Crystal	Symmetry	System	Functional	Remark	Result
tetragonal barium scandium oxide (Ba₂ScO₄)	I4/mmm	(001) surface plane, 19.8 Å thin film	HSE	-	mean density of states in a window of roughly ±0.2 eV centred on EF 0.731 states/eV per atom
monoclinic Rb₅H₃Cl₂	C2/m	(010) surface plane, 8.7 Å thin film	vdW-DF-cx	doubtful: it includes the strain energy of another functional's geometry	surface energy per unit area 0.32 J m-2
trigonal ZrNb₃CN₃	P3m1	phosphorus at the nitrogen position (site 1 of 3), 1 out of 12	optB88-vdW	-	mean density of states in a window of roughly ±0.4 eV centred on EF 0.397 states/eV per atom
monoclinic InGa₂TeSe₂	Cm	atomically thin sheet, 2-layer-thick film	r²SCAN+D3(BJ)-ATM	-	me* 0.17 m_e
monoclinic titanium molybdenum rhenium sulfide (TiMoReS₆)	Cm	atomically thin sheet, thickness 1 layer	DFT-LDA	-	mean density of states in a window of roughly ±0.2 eV centred on EF 0.229 states/eV per atom
orthorhombic SnGeSi₆	Amm2	neutral missing germanium atom, 64-atom supercell, referenced to the pure elements	GGA-PBEsol	doubtful	formation energy 2.98 eV
monoclinic strontium iridium indium oxide (Sr₂IrInO₆)	C2/m	neutral missing strontium atom, 30-atom supercell, referenced to the pure elements	r²SCAN	doubtful	formation energy 6.84 eV
ZrPd6Au2	C2/m	(100) surface, 12.6 Å film	HISS	-	mean density of states in a window of roughly ±0.2 eV centred on EF 0.253 states/eV per atom
tetragonal Nb-Ru-Zn compound Nb₄Ru₅Zn	P4/mmm	-	MACE-MPA-0 (machine-learned potential)	-	ΔHf -0.23 eV per atom
TiNi4Cu3	Fmmm	-	r²SCAN+SOC	-	mean density of states in a window of roughly ±0.4 eV centred on EF 0.618 states/eV per atom
trigonal titanium copper fluoride (TiCu₂F₈)	P3̄m1	-	r²SCAN	-	calculated density 4.160 g cm⁻³; avg. NN distance rNN 1.903 Å; lattice parameter along the a axis 6.215 Å; unit-cell parameter c 3.902 Å; average distance between Cu and its 5 nearest neighbours 1.973 Å
monoclinic Y₆AsSb₅	C2/m	-	r²SCAN	-	min. internuclear distance 2.979 Å
hexagonal CaZnPH	P6₃mc	(112̄0) surface plane, 9.9 Å thin film	BLYP	doubtful: it includes the strain energy of another functional's geometry	surface energy per unit area 0.63 J m-2
fluorite CeO₂	-	silicon at the oxygen position, 1 out of 32	GGA-PBEsol	-	average distance from the impurity site to the 4 nearest atoms 1.918 Å; volume change per atom 4.885 %
rhombohedral strontium niobium oxide (SrNbO₃)	R3̄c	(112̄0) surface plane, 8.5 Å thin film	HSE	-	WF 2.63 eV
barium titanium nickel arsenide (BaTiNiAs₂)	-	(100)-oriented slab, t ≈ 12 Å, outermost Ti atoms replaced with Hf	r²SCAN	-	magnetic moment per atom 0.10 μ_B/atom